According to HSE06@PBE, the (110) GeLi2O3 surface [Cmc2_1] (14.3 Å film) has an E_vac − E_CBM of 2.15 eV.
According to LDA, the (100) orthorhombic Cl2Zn surface (12.8 Å film) has an E_vac − E_CBM of 4.29 eV.
At the r2SCAN+rVV10 level, MoS3TaTe [P3m1] (remark: doubtful) shows an average DOS within approximately ±0.4 eV of the Fermi level of 0.365 states/eV per atom.
According to PBEsol, a thin film exposing the (0001) face of IrRu2 (about 13 Å thick ({111} on the underlying cubic axes), with Ag for the outermost Ru) has a nearest-neighbor distance averaged over all atoms of 2.661 angstrom, a thickness excluding van der Waals radii of 11.36 angstrom and a distance from a substituted site to the nearest host atom in the film of 2.890 angstrom.
At the GFN1-xTB (tight binding) level, S-site Cl (site 4 of 4) in Mo3S8Ta [P-6m2] (1 in 24) shows an average DOS within approximately ±0.4 eV of the Fermi level of 0.332 states/eV per atom.
At the PBE level, a neutral vacancy on the Cu sublattice (site 2 of 3) in η2-AlCu [C2/m] (30-atom cell, Cu-rich) shows a defect formation energy of 0.89 eV.
At the r²SCAN level, Ti-site Mn in B1 CTi (1 in 16) shows an average DOS within approximately ±0.4 eV of the Fermi level of 0.137 states/eV per atom, a spin polarisation in the vicinity of the Fermi level of -0.53 %, a total spin magnetic moment of the cell of 2.737 μB and a max. atomic spin moment ms of 2.481 μB.
According to PBE+D3(BJ), a neutral S vacancy (next to 3 Mo) in TaMo3S6Se2 [Imm2] (24-atom cell) has an average DOS within approximately ±0.4 eV of the Fermi level of 0.307 states/eV per atom.
At the HSE06@PBE level, CdSnF6 [R-3] shows a calculated largest energy gap near the Fermi level of 5.930 eV and a calculated occupied-unoccupied gap of 5.930 eV.
At the r²SCAN level, a neutral vacancy on the O sublattice (next to 2 Ir and 1 Rh) in IrO4Rh [Cmmm] (24-atom cell) shows an average DOS within approximately ±0.4 eV of the Fermi level of 0.486 states/eV per atom.
According to LDA, HfO16Zr7 [P1] (remark: doubtful: it includes the strain energy of another functional's geometry) has an energy of mixing ΔE_mix (reference states: HfO2 and ZrO2, both in space group Pbca) of 0.181 meV per atom.
According to PET-OMAD-S (machine-learned potential), a neutral vacancy on the Nb sublattice in a sheet of Nb2PdS6 (27-atom cell, from the pure elements) has a defect formation energy of 6.16 eV.